According to r²SCAN, Mg3SSe2 in Immm (remark: without LO-TO splitting) has a highest zone-center phonon of 261 cm⁻¹.

At the r2SCAN+D3(BJ) level, Na3TeF in Pm-3m, No. 221 (-1.6% (001) biaxial strain) shows a volume of 19 Å³ per atom.

At the GGA-PBEsol level, Li2Ag2TiS4 in I-42m, No. 121 shows a hole mass (harmonic mean over directions) of 0.743 m_e, a shear modulus (Hill average) of 17.03 GPa, a Young's modulus (Hill average) of 43.76 GPa, an elastic constant C11 of 84.99 GPa, an elastic constant C12 of 29.41 GPa and an elastic constant C13 of 20.98 GPa.

According to BLYP, ScInN2 in R-3m has a theoretical band gap of 1.8 eV.

At the GGA-PBEsol level, Ba2CrNbO6 in Fm-3m, No. 225 (remark: not the ground state) shows a formation energy of -2.8 eV per atom.

At the PET-OMAD-S (machine-learned potential) level, gold in R-3m, No. 166 (remark: without LO-TO splitting) shows a highest zone-center phonon of 124 cm⁻¹.

At the r²SCAN level, Ag2CdSiSSe3 in Cm, No. 8 shows a formation energy of -0.5 eV per atom.

According to r²SCAN, MgTiIrZn in F-43m, No. 216 has a phonon-limited resistivity at 300 K of 39 μΩ cm.

At the GW (G0W0@r2SCAN) level, MgCd3STe3 in Pm, No. 6 shows a theoretical band gap of 1.5 eV.

According to PET-OMat-S+D3(BJ) (machine-learned potential), KNa2Au3SbP in R3m has an elastic constant C44 of 15.26 GPa, a Poisson's ratio (Hill average) of 0.335, a longitudinal speed of sound in a polycrystal of 2.703 km/s, a transverse speed of sound in a polycrystal of 1.347 km/s and an elastic Debye temperature of 156.2 K.

According to MACE-MPA-0+D3(BJ) (machine-learned potential), LaGa2Cu3O6 in C2/m, No. 12 has a formation energy of -1.7 eV per atom.

At the mBJ level, MgCdZn4Se2Te4 in C222, No. 21 (+2.4% shear deformation between [100] and [010]) shows a theoretical smallest direct gap of 2.252 eV.

At the GGA-PBEsol level, NaCaAs in F-43m shows a theoretical smallest direct gap of 1.712 eV.

At the PET-MAD-S 1.6 (machine-learned potential) level, La6InSn3 in Pmm2 shows a volume of 32 Å³ per atom.

At the HSE level, BaLaTe2 in R-3m, No. 166 shows a theoretical band gap of 0.0 eV.

According to PBEsol+DMFT, C11b molybdenum digermanide (+4.5% shear deformation between [001] and [100]) has a largest lasting moment of a d shell in the paramagnet of 0.036 μB, a largest instantaneous moment of a d shell of 1.713 μB and a mass enhancement of the quasiparticles of 1.071.

According to HSE06+D3(BJ), ScInO2ClBr in Pmm2 has a theoretical band gap of 4.0 eV.

At the r²SCAN level, InB4N3As2 in R3m, No. 160 shows a lowest optical phonon at the zone centre (negative if imaginary) of 43.60 cm⁻¹.

According to optB88-vdW, Ta2Se in P4/nmm, No. 129 (+0.8% uniaxial strain parallel to [100]) has a density of states within about 0.2 eV of the Fermi level of 0.663 states/eV per atom, an energy relative to the unstrained cell of 0.600 meV/atom and a uniaxial stress, positive in tension of 1.354 GPa.

According to GGA-PBEsol, In7PAs6 in R3m (+1% uniaxial strain along [11-20]) (remark: without LO-TO splitting) has a highest zone-center phonon of 308 cm⁻¹.

According to GGA-PBEsol, CdZn2SSe2 in Cm (+3% uniaxial strain along [100]) (remark: doubtful) has a mean electronic relative permittivity of 7.263 and a long-wavelength refractive index (mean over directions) of 2.695.

At the HISS level, YAu2Si2 in I4/mmm, No. 139 shows a volume of 18 Å³ per atom.

According to WC, Ti6AuAs2 in P-62m, No. 189 has a density of states within about 0.2 eV of the Fermi level of 0.734 states/eV per atom.

According to r²SCAN, Rh3AsP in I212121 (+2.4% biaxial strain in the (100) plane, other dimensions held) has a density of states within about 0.2 eV of the Fermi level of 0.503 states/eV per atom, an energy relative to the unstrained cell of 24.02 meV/atom and a mean in-plane stress, positive in tension of 10.24 GPa.